amorphous Si₃N₄, surface groups: 4.3 NH₂/nm² + 4.3 NH/nm², reaction [C2H3O2]* + Mo(C6H6)2 → [C2H3O2]Mo(C6H6)* + C6H6 at a full inhibitor layer of acetic acid (bound by AcOH + NH2* → C2H3O2* + NH3; 4.3 per nm²), less one molecule per cell,, 1.16 nm² slab cell, gas phase at 10 Pa
functional: transition-state theory on HSE06-D3(BJ)//r2SCAN+rVV10
remark: not checked against measurements; a structure isn't fully relaxed; from a constrained structure, not a true saddle; its edge-sharing tetrahedra may be unusually reactive; one patch of a glass that a learned potential made; the separated products may be too high; the slab has a lower form; the true top may be higher; with estimated vibrations
log10 of net reaction events per site per second at 150 °C, disregarding competing reactions: 0.0
log10 of net reaction events per site per second at 250 °C, disregarding competing reactions: 0.0
log10 of net reaction events per site per second at 350 °C, disregarding competing reactions: -0.1

Al-doped ferroelectric orthorhombic HfO₂ (Pca2_1, 12.5% of cation sites) with charge-compensating vacancies on 3.12% of the O sites and the dopants successively filling adjacent cation planes perpendicular to the a axis, no external stress, supercell composition Hf₂₈Al₄O₆₂
functional: r2SCAN meta-GGA
remark: not checked against measurements; the polar phase is strongly distorted
⟨ε∞⟩: 4.44

gaseous SnMe3(O2CH)⁺, doublet, cation of: (formato)trimethyltin
functional: ωB97X-D3(BJ)
zero point energy (ZPE): 3.566 eV

gas-phase reaction [Y(vinyl)3]2 → 2 Y(vinyl)3
functional: a collision-limit estimate on ωB97M(2)//PBE0-D3(BJ)
remark: not checked against measurements
log10 of an upper bound on the high-pressure rate constant in s⁻¹ at 200 °C: -2.9
log10 of an upper bound on the high-pressure rate constant in s⁻¹ at 300 °C: 1.1
log10 of an upper bound on the high-pressure rate constant in s⁻¹ at 400 °C: 3.8

gas-phase reaction SiI4 → SiI3 + I
functional: a collision-limit estimate on r2SCAN-D4//PBE0-D3(BJ)
remark: not checked against measurements
log10 of an upper bound on the high-pressure rate constant in s⁻¹ at 200 °C: -10.0
log10 of an upper bound on the high-pressure rate constant in s⁻¹ at 300 °C: -5.1
log10 of an upper bound on the high-pressure rate constant in s⁻¹ at 400 °C: -1.7

nickel monosilicide (Pnma), (110) surface, outer planes as cut: Si/Si/Ni2/Si at depths of 0.0/0.4/0.9/1.4 Å, axes: 5.2 × 3.4 × 5.6 Å
functional: r2SCAN+rVV10//rev-vdW-DF2
remark: not checked against measurements
surface formation energy (at mid-range chemical potentials): 2.01 J m-2

a single Al adatom at a B step (with a triangular microfacet), with In in every second site of its edge, of Al(111)
functional: transition-state theory on RPBE with r2SCAN+rVV10's prefactor
remark: the same calculation in r2SCAN+rVV10 missed its lab check on barriers; the adatom is metastable, as it's lower once it enters or rearranges the surface; the added element's arrangement is assumed
downhill hop rate across the step edge, per path, 25 °C: 25000 s⁻¹
downhill hop rate across the step edge, per path, 100 °C: 1e+06 s⁻¹
downhill hop rate across the step edge, per path, 250 °C: 7.1e+07 s⁻¹
downhill hop rate across the step edge, per path, 400 °C: 7.4e+08 s⁻¹

O interstitial in amorphous In-Zn-O (In:Zn = 1:1), at a site where it rests at charge 0 as a peroxide ion, with O bonded to Zn at 1.98 Å, Zn at 2.10 Å, In at 2.62 Å, and O bonded to Zn at 2.03 Å, In at 2.11 Å
functional: r2SCAN meta-GGA
remark: a learned potential made the glass; not checked against measurements, and a related check on crystals missed; the RPA puts such levels lower in energy; one site in one model
transition level ε(0/2-) measured down from the CBM: 0.36 eV

clean Ru(0001), reaction HfCp(NMe2)3 → Hf(C5H5)(NMe2)2* + NMe2* (HfCp(NMe2)3 = (cyclopentadienyl)tris(dimethylamido)hafnium) at a full inhibitor layer of trimethoxy(propyl)silane (bound by Si(nPr)(OMe)3 → SiC6H15O3* + ½ H2; 1.9 per nm²), 1.57 nm² slab cell, gas phase at 10 Pa
functional: transition-state theory on optB88-vdW//r2SCAN+rVV10
remark: not checked against measurements; the inhibitors move aside, over an unknown barrier; with estimated vibrations
log10 of the rate constant from the adsorbed state in s⁻¹ at 250 °C: -17.6

wz-GaN with a cation-site In concentration of 25%, zero external stress, single Ga₃₆In₁₂N₄₈ SQS cell, lowest-lying free (unconstrained) switching path found, 48-f.u. cell
functional: DFT (PBEsol)
remark: not checked against measurements
ΔEsw (switching barrier): 108.0 meV per formula unit

Ag_3 supported on CH₃-passivated Si(111), every top-layer Si atom capped by a single CH₃, most stable 3D or vertical isomer
functional: r2SCAN+rVV10
min. d(Ag–Ag), intracluster: 2.58 angstrom
nearest-neighbor distance to a surface H atom: 2.23 angstrom
Bader net charge on the supported cluster (positive = electron-deficient): -0.02 e
Σm_Hirshfeld over the cluster atoms (spin only): 0.9 μ_B
adhesion energy from a single-point free-cluster reference at the supported geometry (positive if bound): 0.65 eV

stack of pseudomorphic GaP on Si(001), interface #2
functional: HSE06 hybrid DFT
remark: not checked against measurements
conduction band offset (CBM of GaP less that of Si): 0.34 eV

the gas-phase ion-pair formation e⁻ + SiMe(NH2)2 → Si(NH2)2⁺ + CH3⁻ + e⁻
functional: CCSD(T)//ωB97X-D3(BJ)
remark: not checked against measurements
reaction threshold energy from thermochemistry at 0 K: 9.82 eV

bare TiN(100), full inhibitor layer of benzenethiol (bound by PhSH → C6H5S* + ½ H2), 1.78 nm² cell, 2.8 molecules per nm²
functional: rev-vdW-DF2//r2SCAN+rVV10
remark: r2SCAN+rVV10 missed its lab check on layers' densities and losses
mean reaction energy per molecule: -1.70 eV
re-adsorption reaction energy of the least strongly bound molecule: -1.29 eV

reaction Mo((CH3)3CN)2(N(CH3)2)2* → Mo((CH3)3CN)(N(CH3)2)2* + (CH3)3CN* on Mo(110) precovered with 9.1 O per nm², simulation cell of 1.75 nm² in the surface plane
functional: harmonic transition-state theory on optB88-vdW//rev-vdW-DF2
remark: the same calculation in rev-vdW-DF2 missed its lab check on clean surfaces' barriers; the layer rearranges into a higher form than its reference, and a lower one may exist
log10(k1/s⁻¹), forward step, T = 200 °C: 9.1
log10(k1/s⁻¹), forward step, T = 300 °C: 9.8
log10(k1/s⁻¹), forward step, T = 400 °C: 10.3

wurtzite AlN with Ca on 8.33% of the cation sites and Si on 8.33% of the cation sites, (0001) film at -2% biaxial strain, one quasi-random Al40Ca4Si4N48 cell
functional: DFT-LDA
remark: the same calculation in HSE06 missed its lab check
calculated Eg (counting any defect levels): 3.31 eV

baddeleyite (zirconium(IV) oxide), point defect Sb_Zr, direction-averaged, q = +1, n_def = 1e20 cm⁻³, carrier-phonon scattering not included
functional: HSE06 (partly with r2SCAN force constants) + T-matrix and Boltzmann transport
remark: the same calculation in r2SCAN missed its lab check on dopants that give free carriers; the defect's scattering is probably a little low; the host's anharmonic force constants fit less well than usual
loss of lattice thermal conductivity (LTC) at room temperature: 17 %
Δ(1/κ) at room temperature: 19 m K/kW

HCHO on clean anatase TiO₂(101), non-dissociative adsorption, θ = 0.86 nm⁻²
functional: HSE06-D3//r2SCAN+rVV10
adsorbate binding energy Eb (more negative = stronger binding): -1.12 eV

tetragonal WSi2 (I4/mmm), r2SCAN structure
functional: LAK
G/A (ballistic) across (001): 0.127 ×10¹⁵ S/m²
G/A (ballistic) across (100): 0.126 ×10¹⁵ S/m²
G/A (ballistic) across (110): 0.129 ×10¹⁵ S/m²
G/A (ballistic) across (101): 0.140 ×10¹⁵ S/m²
G/A (ballistic) across (111): 0.135 ×10¹⁵ S/m²

silicon-rich hydrogenated amorphous silicon nitride (SiN:H) with 13% H (modelled as Si52N56H16), reaction Si-Si + H2O → Si-OH + H-Si of one molecule with one Si-Si bond, at one 2.26 Å bond picked for a low transition state, with the attacked Si bonded to 3 N and 1 Si, and the leaving Si to 3 N and 1 Si at angles of 96°, 109° and 122° to the bond
functional: transition-state theory on r2SCAN+rVV10
remark: not checked against measurements; the glass is a bond-switching model; the highest of 2 saddles; no tunnelling or back reaction
common logarithm of the preexponential factor A in s⁻¹ (T = 25 °C, zero-point contribution included): 14.9
log₁₀ of the elementary-step rate constant in s⁻¹ once the molecule has reached the bond, at 400 °C: 3.1
decadic logarithm of the rate in s⁻¹, normalised per bond, with the dissolved molecules in equilibrium with 1 bar of gas at 400 °C: -0.7
common logarithm of the preexponential factor A in s⁻¹ (T = 400 °C, zero-point contribution included): 13.8
log₁₀ of the elementary-step rate constant in s⁻¹ once the molecule has reached the bond, at 900 °C: 7.4
decadic logarithm of the rate in s⁻¹, normalised per bond, with the dissolved molecules in equilibrium with 1 bar of gas at 900 °C: 1.9

beta-gallium sesquioxide (C2/m), point defect F_O, 4i Wyckoff site, 3 Ga neighbours, mean distance 1.91 Å
functional: r2SCAN with HSE06 band edges
remark: this method missed its lab check
max. stable charge state q: 1 e
lowest thermodynamically stable charge state: 0.00 e

dissociation of adsorbed CH₂NH into adsorbed CH₂N and adsorbed H on the Si-terminated (021) surface of C49-TiSi₂ (indexed with a < c < b)
functional: harmonic transition-state theory on rev-vdW-DF2
remark: this method missed its lab check on barriers; the surface itself rearranges
log10(k1/s⁻¹), forward step, T = 200 °C: 5.9
log10(k1/s⁻¹), forward step, T = 300 °C: 7.2
log10(k1/s⁻¹), forward step, T = 400 °C: 8.1

free-standing (001) slab of tetragonal (P42/nmc) HfO₂ with 6 cation layers, indices based on a 3.6 × 3.6 × 5.2 Å unit cell, +1.5% in-plane biaxial strain, no adsorbates
functional: PBEsol on r2SCAN+rVV10 geometries
remark: not checked against measurements
energy of the corresponding bulk at the same strain with respect to unstrained monoclinic (P21/c) bulk: 162.0 meV per cation

MgSiO₃ (amorphous), reaction Si-O + NH3 → Si-NH2 + H-O of one molecule with one Si-O bond, transition state for attack on a representative 1.63 Å Si–O bond, attacked Si coordinated by 4 O, leaving O by 2 Si at 125° to that bond
functional: r2SCAN+rVV10
remark: a learned potential made the glass; other bonds change too
net charge on the attacked Si by Bader partitioning: 3.18 e
partial charge (Bader) on the leaving O: -1.54 e
partial charge (Bader) on the molecule's N: -1.62 e
net Bader charge on the transferring H: 0.64 e

coincidence interface of Si-terminated CoSi2(111) with bcc Ta(110), surface cell ratio 5:8, misorientation 24.7°, Ta strain ε1 = 0.5%, ε2 = -1.5%
functional: r2SCAN+rVV10
remark: the same calculation in r2SCAN missed its lab check; an idealized interface
work of adhesion: 4.45 J m-2

amorphous In-Ga-Zn-O (In:Ga:Zn = 5:1:6), 90 O atoms, pristine structure from quench run 1
functional: r2SCAN meta-GGA
remark: not checked against measurements; a learned potential made the glass
average initial-state O 1s binding energy shift of the 4 atoms bonded to 1 Ga and 3 Zn, relative to the average over all O atoms: 0.57 eV
average initial-state O 1s binding energy shift of the 3 atoms bonded to 2 In and 1 Ga, relative to the average over all O atoms: 0.01 eV
initial-state O 1s core-level shift (CLS) averaged over the 4 sites bonded to 2 In, 1 Ga and 1 Zn and referenced to the mean binding energy of all O sites: 0.17 eV
average initial-state O 1s binding energy shift of the 6 atoms bonded to 2 In and 1 Zn, relative to the average over all O atoms: -0.28 eV
average initial-state O 1s binding energy shift of the 18 atoms bonded to 2 In and 2 Zn, relative to the average over all O atoms: -0.05 eV
average initial-state O 1s binding energy shift of the 15 atoms bonded to 3 In and 1 Zn, relative to the average over all O atoms: -0.07 eV

NH on Cu(111), simulation cell of 0.9 nm² in the surface plane
functional: rev-vdW-DF2
remark: at best metastable in rev-vdW-DF2; lies above a mixture of thinner and denser layers in rev-vdW-DF2; may be far too high, as forms that rebuild the surface were set aside
mean formation energy per adsorbate at 12.2 per nm², against NH₃(g) and H₂(g): 1.70 eV

reaction CoCp(CO)2* → CoCp(CO)* + CO* on Al/Co-terminated CoAl(110)
functional: RPBE//rev-vdW-DF2
remark: the program warned about an electronic state; it probably has a faster way to split
transition-state energy relative to the adsorbed reactant: 0.04 eV
ETS relative to the gas-phase reactant: -1.23 eV

an isolated pair of neutral Ti and Zn atoms, lowest electronic state found, relative to the separate atoms
functional: scalar-relativistic ωB97M-V
remark: not checked against measurements
interatomic potential at 1.8 Å: 4.147 eV
interatomic potential at 2 Å: 2.002 eV
interatomic potential at 2.2 Å: 0.944 eV
interatomic potential at 2.4 Å: 0.470 eV

near-interface oxygen vacancy in a-HfO₂/a-SiO₂, 0.3 Å into the amorphous HfO2 from interface 1, total charge +2, reaction: H in the O vacancy + H on a nearby anion → the vacancy + H2
functional: r2SCAN meta-GGA
remark: one path at one site in one model; may include a change elsewhere in the stack; only H's modes are counted; not checked against measurements
forward-barrier shift from zero-point motion with hydrogen: -0.109 eV
forward-barrier shift from zero-point motion with deuterium: -0.077 eV
ZPE(transition state) − ZPE(final state) for hydrogen: 0.030 eV
change in reverse barrier height due to zero-point energy, D case: 0.021 eV
ΔZPE of reaction for H: -0.139 eV
difference in zero-point energy between products and reactants, with deuterium: -0.098 eV

AlN(101̄0) with one NH₂ adsorbed at each top-layer Al site and one H at each top-layer N site, surface N atom (bonded to H and Al, and to Si of the adsorbate; level with the adsorbate-free surface's top heavy atom) beside the adsorbed product of the step N-H* + SiH2Cl2 → N-SiH2Cl* + HCl, surface coverage 1.08 nm⁻²
functional: PBEsol ΔSCF on r2SCAN+rVV10 geometries
remark: its lab check passed, but had no case like this; the product may have lower forms
N 1s BE (vs. E_vac of the adsorbate-free surface, one-point calibration to experiment): 400.99 eV
XPS chemical shift of N 1s from the substrate component: 0.05 eV

one Ca atom on defect-free freestanding single-layer InSe
functional: r2SCAN+rVV10
remark: this method missed its lab check; may not be converged
relative energy of the permeation transition state (reference: isolated atom): -0.77 eV
energy relative to bulk Ca at the transition state for passing through: 1.47 eV